DFT results

InPS3 (space group Immm, no. 71); LDA; enthalpy of formation: -0.3 eV/atom
GaAlNP (space group Cc); LDA; enthalpy of formation: -0.7 eV/atom